{"formula": "RbPbIBr2", "sg": "Cmc2_1, orthorhombic", "xc": "DFT (r2SCAN)", "formation energy per atom [eV atom⁻¹]": -1.5}
{"formula": "Au4Ga3Sb3", "sg": "P3m1, trigonal", "xc": "hybrid DFT (HSE06)", "formation energy per atom [eV atom⁻¹]": -0.1}
{"formula": "NbCo2Pt", "sg": "P4/mmm", "xc": "DFT (r2SCAN)", "formation energy per atom [eV atom⁻¹]": -0.3}
{"formula": "Ca3MoO6", "sg": "C2/m, monoclinic", "xc": "DFT (r2SCAN)", "formation energy per atom [eV atom⁻¹]": -2.9}
{"formula": "YWN3", "sg": "R3c, rhombohedral", "xc": "PET-OMat-S (machine-learned potential)", "formation energy per atom [eV atom⁻¹]": -1.1}
{"formula": "ordered Ta0.5Nb0.5W0.5Mo0.5", "sg": "P4_222, tetragonal", "xc": "DFT-PBEsol", "formation energy per atom [eV atom⁻¹]": -0.1}
{"formula": "AgHg2InSe2S2", "sg": "P1", "xc": "hybrid DFT (HSE06)", "remark": "doubtful: it includes the strain energy of another functional's geometry", "formation energy per atom [eV atom⁻¹]": -0.4}
{"formula": "NiSi2P3", "sg": "Cm", "case": "Cm order", "xc": "r2SCAN+rVV10", "remark": "doubtful: it includes the strain energy of another functional's geometry", "formation energy per atom [eV atom⁻¹]": -0.3}
{"formula": "AgAuCu3In", "sg": "P-3m1", "case": "P-3m1 order with 100% unlike pairs", "xc": "AM05", "remark": "doubtful: it includes the strain energy of another functional's geometry", "formation energy per atom [eV atom⁻¹]": 0.0}
{"formula": "SnSeO5", "sg": "C2/c, monoclinic", "xc": "DFT-PBEsol", "formation energy per atom [eV atom⁻¹]": -1.0}
{"formula": "Na2HF", "sg": "P4/mmm, tetragonal", "xc": "RPA@r2SCAN", "formation energy per atom [eV atom⁻¹]": -1.6}
{"formula": "YNiIn", "sg": "C2/m, monoclinic", "xc": "r2SCAN+rVV10", "remark": "doubtful: it includes the strain energy of another functional's geometry", "formation energy per atom [eV atom⁻¹]": -0.5}